First-principles data

Crystal  Space group  Method  Remark  Energy relative to the lonsdaleite phase [meV atom⁻¹]
BC8 Ge  -  Tersoff (force field)  -  262.9
R8 Si  R-3  spline MEAM (force field)  doubtful: this method may have relaxed the cell to another structure than the given one  151.9